Simulation summary

formula  space group  system  method  remark  μ_Mo in the PAW sphere at defect charge state q = +1 [μB]  μ_Mo in the PAW sphere at defect charge state q = -1 [μB]  μ_Mo in the PAW sphere at defect charge state q = -2 [μB]
GaAl7N8  Cm, #8  molybdenum incorporated on the gallium sublattice (Mo_Ga), an ordered alloy  r2SCAN meta-GGA  the spin is unsure  1.61  2.72  3.20